Computed values

Formula, System, Functional, Remark, "log10 rate constant (cm3 molecule-1 s-1, 100 °C, high-P limit)", "log10 rate constant (cm3 molecule-1 s-1, 200 °C, high-P limit)", "log10 rate constant (cm3 molecule-1 s-1, 300 °C, high-P limit)", "log10 rate constant (cm3 molecule-1 s-1, 400 °C, high-P limit)"
gas-phase reaction Ru(EtCp)2 + C6H5OH → Ru(OC6H5)(EtCp) + EtCpH, "second reactant: a molecular model of a phenolic hydroxyl; surface modeled: an oxidised carbon mask, or a resist; EtCpH: 1-ethylcyclopentadiene", transition-state theory with Eckart tunneling on ωB97M-V//ωB97X-D3(BJ), not checked against measurements, -41.6, -36.1, -32.5, -30.0
reaction of GeH4 with N2H4 to form GeH3NHNH2 and H2 in the gas phase, -, transition-state theory with Eckart tunneling on PW6B95-D3(BJ)//ωB97X-D3(BJ), the same calculation in ωB97M-V missed its lab check on rates, -39.7, -34.0, -30.3, -27.6